Q: What does HSE give for wurtzite AlN with Dy on 8.33% of the cation sites (stress-free, one quasi-random Al44Dy4N48 cell, single domain) (remark: not checked against measurements)?
A: The second-order elastic constant C11 is 357 GPa, the second-order elastic constant C12 is 140 GPa, the second-order elastic constant C13 is 117 GPa, the second-order elastic constant C33 is 328 GPa and the second-order elastic constant C44 is 109 GPa.

Task: estimate the rev-vdW-DF2 result for CH2CCO adsorbed on Rh(111).
Answer: minimum bond length from adsorbed-species carbon to surface rhodium 2.03 Å, C–H bond distance in the adsorbate 1.10 Å, max. C-C bond length (adsorbate) 1.46 Å and C–O bond distance in the adsorbate 1.21 Å

Q: What does r²SCAN give for an ordered alloy with Be on 1 of 16 Si sites in Si [Fd-3m] (neutral Si15Be cell of symmetry F-43m, in tension along [111], other stresses relaxed)?
A: The minimum Si–Si distance at maximum stress among atoms that are neighbors in the unstrained crystal is 2.37 Å, the length of the longest original Si–Si bond at the stress maximum is 2.78 Å, the shortest Si–Be bond length at peak stress among bonds present in the unstrained crystal is 2.37 Å and the max. Si-Be interatomic distance at max. stress (zero-strain neighbor list) is 2.55 Å.

Q: What does r2SCAN-D4//ωB97X-D3(BJ) give for the gas-phase dissociative electron attachment e⁻ + TaCl4(NEtMe) → TaCl4⁻ + NEtMe (remark: not checked against measurements; a ground state's spin is unsure)?
A: The Eth (thermochemical, 0 K) is 1.45 eV.